ordered AlSe0.5S0.5, substitutional Cd impurity at the Al site (Cd_Al) (next to 1 Al and 3 S) in a sheet, x_Cd = 4.17%
functional: DFT-LDA
remark: doubtful
CBM depth below vacuum: 5.6 eV

CsCl-type CsH in #221, neutral interstitial Cs (Cs_i), 32-atom simulation cell, Cs-rich chemical potentials
functional: GGA-PBE
energy of formation: 3.5 eV

ordered Ga0.5Al0.5P0.5Sb0.5(11-20) surface in #156, 8.3 Å slab
functional: revPBE
remark: doubtful: it includes the strain energy of another functional's geometry
E_surf: 0.3 J/m^2

Pt3Ag2(001) surface in #12, 4.5 Å slab
functional: r²SCAN
E_surf: 1.4 J/m^2